DFT results

1. wurtzite AlN, B–H complex (B_{Al}–Hᵢ), charge 0, spin 1/2, about Cs symmetry, nucleus: Al with 4 N at 1.87 to 1.90 Å, 4.78 Å from the atom with the most spin, mean of 2 alike: DD-PBE0 on HSE06 geometries (remark: this charge is never the stable one) aluminum-27 nuclear quadrupole coupling eQV_zz/h 2.12 MHz, integrated spin magnetization in the atom's Voronoi volume 0.004 electrons
2. corundum (Al₂O₃), La–O complex (La_{Al}–Oᵢ), charge -1, spin 1/2, about C1 symmetry, nucleus: Al with 6 O at 1.82 to 2.18 Å, 1.85 Å from the atom with the most spin: DFT-HSE06 (remark: this charge is never the stable one) aluminum-27 nuclear quadrupole coupling eQV_zz/h 7.45 MHz, electric field gradient asymmetry parameter 0.82, integrated spin magnetization in the atom's Voronoi volume -0.006 electrons, Ns↑ − Ns↓ in the atom's PAW sphere -0.001 electrons, Np↑ − Np↓ in the atom's PAW sphere -0.003 electrons, d-projected spin magnetization within the atom's PAW sphere -0.002 electrons